First-principles data

At the PBEsol level, a neutral Ti vacancy (site 1 of 2) in TiNbN2 [P2/m] (24-atom cell, from the pure elements) shows an E_form of 2.72 eV.
According to PET-OMAD-S (machine-learned potential), a neutral Nb vacancy in Ta2Nb2VN5 [P-6m2] (40-atom cell, from the pure elements) has an E_form of 2.95 eV.
According to vdW-DF2, neutral interstitial Ni (Ni_i) in intermetallic Y5Ni2Bi [Fmmm] (32-atom cell, μi = μi(pure element)) (remark: doubtful: it includes the strain energy of another functional's geometry) has an E_form of 0.32 eV.
According to HSE06, a neutral Sb-on-Te antisite defect (Sb_Te) (site 1 of 2) in La8Sb3SnTe4 [R-3m] (32-atom cell, μi = μi(pure element)) (remark: doubtful: it includes the strain energy of another functional's geometry) has an E_form of 0.65 eV.